Simulation summary

r²SCAN run on SrLaCuSi3 (Fmmm) finished: formation energy per atom = -0.7 eV atom⁻¹
r²SCAN+rVV10 run on NH4HS2O7 (P21/c) finished: formation energy per atom = -1.1 eV atom⁻¹